Simulation summary

MgRu$_{2}$Sb$_{2}$ in I4/mmm, tetragonal by r²SCAN -> perceptual lightness L* 73, a* (CIELAB colour) 2, yellowness (b*) 10, C* 10